Calculated properties

1. VCrS4 (C2): r2SCAN+rVV10 d_NN(V–S) 2.21 Å, d_NN(Cr–S) 2.35 Å
2. cuprite Cu2O, H interstitial migration, charge state -1: HSE06 (remark: The lowest form's or the saddle's largest moves, in the smaller cell and then in HSE06, add up to over 0.8 Å, so HSE06's value is less sure; this method missed its lab check) migration energy for three-dimensional diffusion 0.21 eV